[LDA] hexagonal intermetallic SrPd5 [P6/mmm, No. 191], neutral palladium vacancy (6-fold site), supercell size: 36 atoms: density of states within about 0.4 eV of the Fermi energy = 0.816 states/eV per atom
[LDA] cubic intermetallic AgPb [Pm-3m, No. 221], neutral silver vacancy, supercell size: 32 atoms: density of states within about 0.4 eV of the Fermi energy = 0.398 states/eV per atom
[RPBE] rhombohedral manganese iron nitride MnFe3N [R-3m, No. 166]: density of states within about 0.4 eV of the Fermi energy = 1.557 states/eV per atom, near-E_F spin polarization = 11.04 %, max. atomic spin moment m_s = 1.881 μB
[PBEsol] HfNb5N6 [P-6m2], O substituting for N (site 3 of 3), 16.7% O: density of states within about 0.4 eV of the Fermi energy = 0.286 states/eV per atom
[PBEsol] Ti3MoSi4 [Pm]: density of states within about 0.4 eV of the Fermi energy = 0.585 states/eV per atom
[PBE] hexagonal titanium molybdenum sulfide TiMoS4 [P-6m2, No. 187], bismuth substitutional on sulfur (next to 3 Ti), 1 out of 16: density of states within about 0.4 eV of the Fermi energy = 0.297 states/eV per atom
[PBEsol] hexagonal molybdenum nitride MoN [P63/mmc, No. 194], neutral nitrogen vacancy, supercell size: 32 atoms (remark: doubtful: the average over energy may be far from the value at the Fermi level itself, and can even change the other way): density of states within about 0.4 eV of the Fermi energy = 0.419 states/eV per atom
[PBE] hexagonal intermetallic LiHg3 [P63/mmc, No. 194], neutral boron at an interstitial site, biaxial ε_∥ = +1.2% on (0001), 24 atoms/cell: density of states within about 0.4 eV of the Fermi energy = 0.298 states/eV per atom
[PBEsol] monoclinic ordered Si0.5Sn0.5 [Cm, No. 8], bismuth substitutional on silicon (site 3 of 5), 1 out of 15: density of states within about 0.4 eV of the Fermi energy = 0.197 states/eV per atom
[TPSS] Sn2GeSi [R3m], Sb substituting for Ge, 25% Sb: density of states within about 0.4 eV of the Fermi energy = 0.240 states/eV per atom
[PBEsol] hexagonal barium lanthanum aluminum silicide BaLaAl2Si2 [P6/mmm, No. 191], neutral silicon vacancy, supercell size: 36 atoms: density of states within about 0.4 eV of the Fermi energy = 0.545 states/eV per atom
[SCAN] trigonal hafnium zirconium vanadium nitride HfZrVN3 [P3m1, No. 156] (remark: doubtful: the cell's symmetry or starting geometry may have kept it from a lower structure): density of states within about 0.4 eV of the Fermi energy = 0.532 states/eV per atom